First-principles data

Calculations on ZnAl2SeS3 (space group P1) with DFT-r2SCAN yield an elastic constant (C45) of -0.4 GPa, an elastic constant (C46) of 0.0 GPa and an elastic constant (C56) of 0.5 GPa. Calculations on cubic NbMn4Rh (space group F-43m) with DFT-r2SCAN yield a states at the Fermi level per eV per atom of its element (Nb 4d) of 0.63, a states at the Fermi level per eV per atom of its element (Mn 3d) of 0.50 and a states at the Fermi level per eV per atom of its element (Rh 4d) of 0.53. With r2SCAN+rVV10, we obtain for trigonal Ta2CSeS (space group P3m1) an electrons per atom (filled shells, Ta 5d) of 3.8, an electrons per atom (filled shells, C 2p) of 3.4, a band centre from the Fermi level (filled shells, C 2p) of -5.11 eV, an electrons per atom (filled shells, Se 4p) of 4.3, a band centre from the Fermi level (filled shells, Se 4p) of -3.51 eV and an electrons per atom (filled shells, S 3p) of 4.4. Calculations on orthorhombic Sc3MnGa5 (space group Amm2) with DFT-r2SCAN yield a net magnetic moment of 0.00 μB per atom. Calculations on Y5Ir2Sb (space group I4/mcm) with DFT-r2SCAN yield a nearest neighbours (Y–Ir) of 2.87 Å and a nearest neighbours (Y–Sb) of 3.32 Å. With DFT-r2SCAN, we obtain for hexagonal EuMnOS (space group P63mc) a gap slope with pressure of -11.0 meV/GPa, a calculated gap slope with log volume of 0.73 eV, a calculated least direct gap slope with log volume of 0.61 eV, a log moment slope with log volume of 0.16 and a hydrostatic bulk modulus of 66.4 GPa. Calculations on rhombohedral Cs4La3CeTe8 (space group R-3m) with r2SCAN+rVV10 yield a net magnetic moment of 0.06 μB per atom. Calculations on monoclinic RaNi2S4 (space group P21/m) with r2SCAN shifted to the HSE06 gap yield a refractive index at 589 nm (perpendicular to the ab plane) of 3.02, a refractive index at 589 nm (along b) of 3.35 and a refractive index at 589 nm (along a) of 3.90. Calculations on triclinic Ba5Pu2O12 (space group P-1) with DFT-HSE06 yield a calculated least direct gap of 3.42 eV. With r2SCAN+rVV10, we obtain for Fr2RbScI6 (space group Fm-3m) a mean Bader basin volume (Fr) of 51.9 Å³, a mean Bader basin volume (Rb) of 26.2 Å³, a mean Bader basin volume (Sc) of 11.2 Å³ and a mean Bader basin volume (I) of 56.5 Å³. With r2SCAN+rVV10 shifted to the HSE06 gap, we obtain for monoclinic GdPuBr6 (space group C2) a refractive index at 589 nm (nearly perpendicular to the ab plane) of 1.78, a refractive index at 589 nm (at 5° from a) of 1.83 and a refractive index at 589 nm (along b) of 1.83. With DFT-r2SCAN, we obtain for cubic Ti6In2O (space group Fm-3m) a nearest neighbours (Ti–O) of 2.16 Å and a nearest neighbours (Ti–In) of 2.95 Å. With DFT-r2SCAN, we obtain for tetragonal Sr2NbO4 (space group I4/mmm) a unscreened plasma energy of free electrons of 2.97 eV, a least unscreened plasma energy over polarisations of 0.30 eV, a lowest plasmon of 1.73 eV, a width of clear window above plasmon of 2.62 eV, a sunlight absorbed by an opaque piece of 66 % and a daylight through a 10 nm film of 93 %. Calculations on triclinic C18H38N4O8 (space group P-1) with r2SCAN + SOC yield a valence spin splitting of 0.00 meV, a valence spin splitting coefficient α of 0.00 eV Å, a conduction spin splitting of 0.00 meV and a conduction spin splitting coefficient α of 0.00 eV Å. Calculations on monoclinic ThTe2I2 (space group C2/m) with r2SCAN+rVV10 yield an elastic constant (C44) of 8.9 GPa, an elastic constant (C55) of 5.5 GPa, an elastic constant (C66) of 16.1 GPa, an elastic constant (C15) of -1.6 GPa, an elastic constant (C25) of -0.6 GPa and an elastic constant (C35) of -2.3 GPa. With DFT-r2SCAN, we obtain for CaAuGe (space group Imm2) a states at the Fermi level of 0.27 per eV per atom. With DFT-r2SCAN, we obtain for triclinic Ag6BiF12 (space group P-1) a field gradient Vzz (Bi) of 7.91 ×10²¹ V/m², a field gradient's asymmetry (Bi) of 0.96, a quadrupole coupling size (Bi) of 80.7 MHz and a highest NQR line (Bi) of 12.4 MHz. Calculations on hexagonal CoAl6Si2 (space group P-62m) with DFT-r2SCAN yield a unscreened plasma energy of free electrons of 5.13 eV, a least unscreened plasma energy over polarisations of 3.94 eV, a lowest plasmon of 17.67 eV, a sunlight absorbed by an opaque piece of 36 %, a daylight through a 10 nm film of 9 % and a width of hyperbolic range of 0.00 eV. With DFT-r2SCAN, we obtain for triclinic MgSi (space group P-1) a plasma frequency of 3.61 eV, a rms Fermi velocity of 6.29 ×10⁵ m/s, a resistivity times mean free path of 25.6 ×10⁻¹⁶ Ω m², a lowest plasma frequency of 2.77 eV, a highest plasma frequency of 4.58 eV and a resistivity times mean free path along best axis of 17.9 ×10⁻¹⁶ Ω m². Calculations on tetragonal MnTiTaO6 (space group P42nm) with r2SCAN+U yield a distance to the next valence band of its spin of 0.00 eV. Calculations on cubic Cu2CoGa (space group F-43m) with DFT-r2SCAN yield a unscreened plasma energy of free electrons of 5.31 eV, a lowest plasmon of 14.86 eV, a plasmonic quality −ε1/ε2 at 633 nm of 0.66, a sunlight absorbed by an opaque piece of 36 %, a daylight through a 10 nm film of 27 % and a mean interband ε2 from 800 to 2500 nm of 30. Calculations on hexagonal ScAg4Sn (space group P6/mmm) with DFT-r2SCAN yield an electrons per atom (filled shells, Sn 5p) of 3.3 and a band centre from the Fermi level (filled shells, Sn 5p) of -2.76 eV. Calculations on orthorhombic Li3TcH6 (space group Pnnm) with DFT-r2SCAN yield a permittivity at 633 nm (ε1) of 3.4 and a permittivity at 633 nm (ε2) of 2.1. Calculations on monoclinic MnAu6Ga (space group C2/m) with DFT-r2SCAN yield a volume of 17.2 Å³ per atom. With DFT-r2SCAN, we obtain for orthorhombic WNi2Ir (space group Pmmn) a unscreened plasma energy of free electrons of 3.79 eV, a least unscreened plasma energy over polarisations of 2.84 eV, a lowest plasmon of 15.60 eV, a sunlight absorbed by an opaque piece of 37 %, a daylight through a 10 nm film of 10 % and a width of hyperbolic range of 0.00 eV. With DFT-r2SCAN, we obtain for hexagonal RhIrCu (space group P63mc) a nearest neighbours (Rh–Cu) of 2.62 Å and a nearest neighbours (Ir–Cu) of 2.64 Å. Calculations on YNiPtGa (space group P63mc) with DFT-r2SCAN yield an elastic constant (C11) of 192 GPa, an elastic constant (C12) of 109 GPa, an elastic constant (C13) of 68.5 GPa, an elastic constant (C33) of 140 GPa and an elastic constant (C44) of 39.7 GPa. Calculations on tetragonal BaMg2Sn2O7 (space group I4/mmm) with DFT-r2SCAN yield a nearest neighbours (Sn–O) of 2.02 Å, a nearest neighbours (Mg–O) of 2.09 Å and a nearest neighbours (Ba–O) of 2.93 Å. Calculations on Fr2YbBr4 (space group I4/mmm) with r2SCAN+rVV10 yield a bulk over shear modulus of 2.66, a longitudinal sound speed of 2.28 km/s, a transverse sound speed of 1.14 km/s, a mean sound speed of 1.28 km/s, a Debye temperature of 110 K and a minimum lattice thermal conductivity of 0.21 W/(m K). Calculations on tetragonal Sr2SiO3Cl2 (space group I4/m) with DFT-r2SCAN yield a volume of 18.7 Å³ per atom. With DFT-r2SCAN, we obtain for orthorhombic CaRh2B2 (space group Fddd) (remark: metallic, and in good metals electrons carry most of the heat) an electronic thermal conductivity by Wiedemann Franz at 300 K of 19 W/(m K), a bulk over shear modulus of 2.83, a longitudinal sound speed of 6.21 km/s, a transverse sound speed of 3.04 km/s, a mean sound speed of 3.42 km/s, a Debye temperature of 419 K and a minimum lattice thermal conductivity of 1.2 W/(m K). Calculations on triclinic Ca(VO)2(PO4)2·4H2O (space group P1) with DFT-HSE06 yield a sizes of the largest moments within atomic spheres (V) of 0.72 μB and a sizes of the largest moments within atomic spheres (O) of 0.11 μB.